Simulation summary

| crystal | functional | computed electronic band gap [eV] |
|---|---|---|
| sinoite (Si2N2O) | PBEsol+D3 | 4.86 |